bare InP(110), surface In atom (bonded to 3 P, and to O of the adsorbate; 0.5 Å below the adsorbate-free surface's top heavy atom) beside intact adsorbed HCOOH, coverage 0.68 per nm² / r2SCAN+rVV10 / length of the shortest indium–phosphorus bond 2.53 Å / In-P bond length (max) 2.54 Å / length of the In-O bond to the adsorbed species 2.29 Å